Calculations on interstitial-site F at the 70° asymmetric boundary joining (10 -6 -4 1) and (8 -6 -2 -9) grain surfaces in Ru (hcp) (number 2 of 79 candidate sites, most stable first, ranked by a machine-learned force field, solute areal density 0.99 nm⁻²) with RPBE (remark: not checked against measurements) yield a segregation energy from its most stable site in bulk Ru (negative if bound) of -2.59 eV.
Calculations on a C atom (in C6H14NSi; bonded to 2 H and 2 C; one of 2 alike) of the adsorbed product of the step O-H* + SiMe3(NC4H8) → O-SiMe2(NC4H8)* + CH4 on α-cristobalite SiO<sub>2</sub>(101) slab with single (Q3) silanols at a coverage of 4.9 nm⁻² (surface concentration Γ = 0.61 nm⁻²) with HSE06 ΔSCF on r2SCAN+rVV10 geometries (remark: its lab check passed, but had no case like this; the product may have lower forms) yield a core-level C 1s binding energy (from the vacuum level of the adsorbate-free surface, calibrated to one measured line) of 290.45 eV.
With r²SCAN, we obtain for an In atom (bonded to 6 O; to 5 O without the defect; 3.46 Å from the defect) at interstitial H (charge -1; as a hydroxyl; nearest metals Zn at 2.4 Å, Zn at 2.5 Å, Zn at 2.5 Å, Ga at 2.7 Å and In at 2.8 Å) in non-crystalline In–Ga–Zn oxide with [In]:[Ga]:[Zn] = 5:1:6 (remark: such values missed their lab check, which had only other elements; a learned potential made the glass; it may ionize in a larger cell; metals trap two of the electrons, and in HSE06 such forms are almost never as stable as charge +1; includes a lasting rearrangement of the glass) a quadrupole coupling C_Q of ¹¹⁵In of 260 MHz and a field-gradient asymmetry η of 0.32.
Calculations on an isolated pair of neutral Ni and In atoms (lowest electronic state found, relative to the separate atoms) with scalar-relativistic CCSD(T) (remark: not checked against measurements) yield an interaction energy (0.8 Å apart) of 383.0 eV, an interaction energy (0.9 Å apart) of 241.6 eV, an interaction energy (1 Å apart) of 154.2 eV, an interaction energy (1.1 Å apart) of 98.56 eV, an interaction energy (1.2 Å apart) of 62.33 eV and an interaction energy (1.3 Å apart) of 39.16 eV.
Calculations on the gas-phase dissociative ionization e⁻ + WF3 → WF2⁺ + F + 2 e⁻ with ωB97M-V//ωB97X-D3(BJ) (remark: not checked against measurements; a ground state's spin is unsure) yield a thermochemical threshold energy at 0 K of 13.86 eV.
With PBE0-D3(BJ) on r2SCAN+rVV10 geometries, we obtain for the reaction Si-O + HBr → Si-Br + H-O of one molecule with one Si-O bond in Si<sub>2</sub>N<sub>2</sub>O glass (single typical site: bond length 1.6 Å, Si under attack with 3 O and 1 N neighbors, departing O with 2 Si neighbors and a bond angle of 145°) (remark: a learned potential made the glass; the attacked bond doesn't fully break) a calculated gap of the cell at Γ (at the transition state) of 4.61 eV and a calculated gap of the cell at Γ (in the product) of 5.04 eV.
Calculations on a polar o-phase (Pca21) ZrO<sub>2</sub> (101) film with 8 layers of metal ions and vacuum on both sides (clean slab at -3% equibiaxial strain, polar axis along [001], surfaces named for the initial (as-cut) polarization direction) with r2SCAN+rVV10 (remark: not checked against measurements; the film left that phase as it relaxed, and what it became depends on the search) yield a spacing between cation layers 1 and 2 (counted from the polarization's positive face) of 1.702 Å, a spacing between cation layers 2 and 3 (counted from the polarization's positive face) of 2.011 Å, a spacing between cation layers 3 and 4 (counted from the polarization's positive face) of 2.016 Å, a spacing between cation layers 4 and 5 (counted from the polarization's positive face) of 1.950 Å, a spacing between cation layers 5 and 6 (counted from the polarization's positive face) of 2.015 Å and a spacing between cation layers 6 and 7 (counted from the polarization's positive face) of 2.012 Å.
Calculations on the reaction H* + H* → H2(g) (recombinative desorption) at neighbouring atoms of two dimers in one row (Si-H and Ge-H) on otherwise clean silicon (001)-(2×1) surface (2.36 nm² slab cell) with transition-state theory on RPBE//r2SCAN+rVV10 (remark: r2SCAN+rVV10 missed its lab check on barriers; the reference surface relaxed to a lower form) yield a log10 of the rate constant of crossing the barrier in s⁻¹ (400 °C) of 1.1, a log10 of the rate constant of crossing the barrier in s⁻¹ (600 °C) of 4.0, a log10 of the rate constant of crossing the barrier in s⁻¹ (800 °C) of 5.7 and a log10 of the rate constant of crossing the barrier in s⁻¹ (1000 °C) of 7.0.
With DD-RSH-CAM, we obtain for Co on Ti's site in tetragonal PbTiO3 (space group P4mm) (remark: a charge may not be stable; less sure for a partly filled d or f shell; this method missed its lab check) a transition level above valence band (-1/-2) of 1.36 eV and a transition level below conduction band (-1/-2) of 2.52 eV.
Calculations on the reaction cyclo[CH(SiH2)CHCHCHCH]* → cyclo[CH(SiH)CHCHCHCH]* + H* on Si-terminated ZrSi2(021) (axes c < a < b) with harmonic transition-state theory on rev-vdW-DF2 (remark: this method missed its lab check on barriers) yield a log10 of the forward rate constant in s⁻¹ (200 °C) of 8.2, a log10 of the forward rate constant in s⁻¹ (300 °C) of 9.1, a log10 of the forward rate constant in s⁻¹ (400 °C) of 9.7 and a log10 of the backward rate constant in s⁻¹ (300 °C, per site at unit coverages) of 6.9.
Calculations on an O atom (bonded to 1 In and 2 Ga; 3.72 Å from the defect) at interstitial H (charge -1; as a hydroxyl; nearest metals Ga at 2.4 Å, In at 2.6 Å, In at 2.6 Å, Ga at 2.8 Å and In at 2.9 Å) in amorphous ternary oxide containing indium and gallium in a mole ratio of 2 to 1 with r²SCAN (remark: not checked against measurements; a learned potential made the glass; metals trap two of the electrons, and in HSE06 such forms are almost never as stable as charge +1; without the cell's charged background, about 0.2 eV higher per unit of positive charge; with the core hole its sign may differ) yield an initial-state O 1s binding-energy shift (relative to its element's mean in the defect-free film) of 0.46 eV and an initial-state O 1s binding-energy shift (relative to the same atom without the defect) of 0.25 eV.
With r2SCAN+rVV10, we obtain for iPrOH adsorbed on amorphous Si3N4 with 4.3 NH2 and 4.3 NH per nm² (intact molecule, surface coverage 0.86 nm^-2) (remark: one small patch, and a learned potential made the glass; the surface is metastable, as it has a lower form) a net Bader charge on the adsorbate of -0.04 e and a vacuum level shift on adsorption of 0.05 eV.
With rev-vdW-DF2//r2SCAN+rVV10, we obtain for the reaction O-H* + Hf(NEtMe)4 → O-Hf(NEtMe)3* + HNEtMe (first ligand exchange) on bixbyite In<sub>2</sub>O<sub>3</sub>(111) with a bridging hydroxyl coverage of 3.4 OH/nm² (1.78 nm² slab cell) (remark: r2SCAN+rVV10 missed its lab check on barriers; a barrierless path may exist) an activation barrier (from the adsorbed state) of 0.07 eV, a transition-state energy (relative to the separated reactants) of -1.46 eV, a reverse barrier (from the adsorbed products) of 0.25 eV and an overall barrier (largest rise from any state to a later one, desorption included) of 1.03 eV.
Calculations on V_O in tetragonal rutile tin dioxide (defects of charge +2, no scattering by free electrons or holes, mean over crystal directions) with PBEsol (partly with r2SCAN force constants) + T-matrix and Boltzmann transport (remark: the same calculation in r2SCAN missed its lab check on dopants that give free carriers; the defect's scattering is probably a little low; a lower structure may have been missed; this charge state may not be the stable one) yield a threshold defect concentration (lowering the lattice thermal conductivity at 300 K by 10%) of 2.7e+19 cm⁻³ and a threshold defect concentration (lowering the lattice thermal conductivity at 300 K by 50%) of 3.6e+20 cm⁻³.
With harmonic transition-state theory on rev-vdW-DF2, we obtain for the reaction Al(hfac)Cl* → AlCl* + hfac* on Al-terminated θ-CuAl2(001) (hfac: hexafluoroacetylacetonate) (remark: this method missed its lab check on barriers; the surface itself rearranges; DFT didn't follow the whole path) a log10 of the backward rate constant in s⁻¹ (300 °C, per site at unit coverages) of 8.3.
Calculations on the reaction 1/2 [RhCl(PF3)2]2(g) + 3/2 [Al(CH3)2Cl]2(g) + 2 H2(g) → RhAl(s) + 2 Al(CH3)Cl2(g) + 2 PF3(g) + 4 CH4(g) with optB88-vdW//rev-vdW-DF2 (remark: this method missed its lab check, putting depositions too far uphill) yield an electronic reaction energy of -2.37 eV, a reaction free energy with each gas at 1 bar (200 °C) of -5.03 eV, a reaction free energy with each gas at 1 bar (300 °C) of -5.60 eV and a reaction free energy with each gas at 1 bar (400 °C) of -6.14 eV.
Calculations on the gas-phase reaction S(OEt)2 → S(OEt) + OEt with a collision-limit estimate on ωB97M-V//PBE0-D3(BJ) (remark: not checked against measurements) yield a log10 of an upper bound on the high-pressure rate constant in s⁻¹ (200 °C) of -8.8, a log10 of an upper bound on the high-pressure rate constant in s⁻¹ (300 °C) of -3.7 and a log10 of an upper bound on the high-pressure rate constant in s⁻¹ (400 °C) of -0.1.
Calculations on ordered Al-for-Ga substitution (1 per 2 Ga sites) in GaN (gallium nitride) (space group P6<sub>3</sub>mc) (wurtzite phase, neutral P3m1 GaAlN<sub>2</sub> cell with complete (0001) layers of Al, sheared on the (10-10) plane in the [-12-10] direction, remaining stresses relaxed to zero) with GGA-PBEsol (remark: not checked against measurements; earlier instabilities weren't tested) yield an ideal shear strength (first peak of the true stress) of 18.3 GPa, an engineering shear strain at the peak stress of 24.5 % and a change in the ideal shear strength from the pure host's of -4.6 %.
Calculations on HfO<sub>2</sub>:Gd (Pca2₁, 6.25% cation-site substitution, 1.56% of O sites vacant for charge balance) (coherently strained (001) film, +1% biaxial, disorder represented by one Hf<sub>30</sub>Gd<sub>2</sub>O<sub>63</sub> quasirandom cell, single ferroelectric domain, 1-axis long, 3-axis parallel to the fluorite-referenced polarization) with DFT-LDA (remark: not checked against measurements) yield a piezoelectric constant d33,f of a clamped film (along its normal) of -4.67 pm/V.
With LAK with a full core hole on r2SCAN geometries, we obtain for an O atom (neighbours Zn at 1.92 Å (which has 4 O), Ga at 1.95 Å (5 O), In at 2.19 Å (5 O), In at 2.22 Å (6 O)) in non-crystalline In–Ga–Zn oxide with [In]:[Ga]:[Zn] = 1:2:1 (melt-quench model no. 3, without defects, 1 eV smearing, energy calibration from the experimental ZnO peak position) (remark: not checked against measurements; a learned potential made the glass) a peak cross-section of the O K-edge absorption (1st of 2 peaks) of 1.01 Mb and a peak cross-section of the O K-edge absorption (2nd of 2 peaks) of 0.85 Mb.
With PBEsol ΔSCF on r2SCAN geometries, we obtain for N at a substitutional site (N<sub>Si</sub>) in Si (silicon) (charge -1, atom: Si with 1 N at 1.83 Å and 3 Si at 2.35 to 2.43 Å, 1.8 Å from the defect) (remark: such values missed their lab check; one k-point can split like atoms by about 0.3 eV; the frozen core may make Si's shifts 10 to 20% too large) a core-level Si 2p binding-energy shift (relative to the perfect crystal) of 0.56 eV.
With r2SCAN on r2SCAN+rVV10 geometries, we obtain for a Cl atom (in Cl2Si; bonded to Si; one of 2 alike) of reacted SiCl4 (split into Cl2Si (on Co) and 2 × Cl (on Co)) on clean Co(0001) surface (surface concentration Γ = 1.19 nm⁻²) (remark: other products may be lower) a Bader charge of Cl (ground state) of -0.73 e, a Bader charge of Cl (with the core hole, counting its charge) of -0.07 e and an adsorbate's gain of Bader electrons with the core hole (which overstates the charge transfer) of 0.82.
Calculations on a surface O atom (bonded to H and Zn, and to Hf of the adsorbate; donating an H bond to O; 0.6 Å above the adsorbate-free surface's top heavy atom) beside the adsorbed product of the step O-H* + HfCl4 → O-HfCl3* + HCl on hydroxylated (0001) surface of wurtzite ZnO with 5.6 bridging OH groups per nm² (surface concentration Γ = 0.92 nm⁻²) with PBEsol ΔSCF on r2SCAN+rVV10 geometries (remark: its lab check passed, but had no case like this; the slab has an unscreened polarization field; the slab's own field lowers the top's lines by roughly 0.2 eV against the substrate's; the product may have lower forms) yield a core-level O 1s binding energy (from the vacuum level of the adsorbate-free surface, calibrated to one measured line) of 533.75 eV and a core-level O 1s binding-energy shift (relative to the substrate's own line) of 0.23 eV.
Calculations on the reaction H2* → 2 H* on Al/Ni-terminated NiAl(110) precovered with 8.5 Cl per nm² (0.94 nm² cell) with RPBE//rev-vdW-DF2 yield an activation barrier from the adsorbed reactant of 0.95 eV, a reverse activation barrier from the separately adsorbed products of 0.17 eV, an energy of the transition state relative to the gas-phase reactant of 0.96 eV and an energy of the transition state less that on the clean surface, both relative to the gas of 0.57 eV.